B20 NiSi(110) surface (space group No. 198), t$_{film}$ = 9.6 Å by AM05 => WF 4.65 eV [measured: NiSi (Pnma): work function 4.84 eV (approximate value)]
Ru$_2$GeSi(110) surface (space group No. 123), t$_{film}$ = 4.2 Å by PBEsol => WF 4.89 eV
CoPd (space group R-3m), (11-20) surface, 6.7 Å film by LDA => WF 4.66 eV
L12 LaSn3 (space group Pm-3m), (111) surface, 13.7 Å film by revPBE => WF 3.55 eV